Calculated properties

K4F3Br in Pmmm by DFT (LDA) (remark: doubtful) -> reciprocal of the direction-averaged inverse hole effective mass 1.437 m_e
Sb2STe2 in P2/m by SevenNet-0+D3(BJ) (machine-learned potential) -> formation energy per atom -0.18 eV atom⁻¹
W2VS3Se3 in Cm, +3% biaxial strain in the (100) plane, other dimensions held by mBEEF -> density of states within about 0.2 eV of the Fermi energy 0.343 states/eV per atom
Ta6CrOsRu4 in Immm by DFT-PBEsol -> cell volume per atom 15.3 Å³ per atom
CoPd2IrGe8 in C2, at 9 GPa by DFT-r2SCAN -> density of states within about 0.4 eV of the Fermi energy 0.263 states/eV per atom
Rb2CuBrCl2I in Amm2 by DFT-r2SCAN (remark: not the ground state; doubtful: two programs disagree under PBEsol) -> highest spin magnetic moment among all atomic sites 0.462 Bohr magnetons
MgHfPtZn in P-42m by DFT-HSE06 (remark: doubtful: it includes the strain energy of another functional's geometry) -> relative energy E_rel (reference: F-43m ordering) 27.14 meV per atom
PdGeTe4 in P2/m by r2SCAN+D3(BJ) -> cell volume per atom 26.4 Å³ per atom